## ruthenium monoaluminide in Pm3̄m, #221, Nb dopant on a Ru site
r2SCAN meta-GGA results
remark: not checked against measurements
ΔEf relative to the most stable Nb site (Ru-rich limit set by E_f = 0 for a native defect): 2.73 eV
ΔEf relative to the most stable Nb site (Al-rich limit set by E_f = 0 for a native defect): 0.84 eV
relative formation energy of Nb (most stable site = 0) at chemical potentials midway between the two limits: 1.79 eV

## cobalt disilicide in Fm3̄m, #225, Nb substituting for Co in an off-center position
r2SCAN meta-GGA results
remark: not checked against measurements
ΔEf relative to the most stable Nb site (Co-rich limit set by E_f = 0 for a native defect): 1.81 eV
ΔEf relative to the most stable Nb site (Si-rich limit set by E_f = 0 for a native defect): 0.87 eV
relative formation energy of Nb (most stable site = 0) at chemical potentials midway between the two limits: 1.34 eV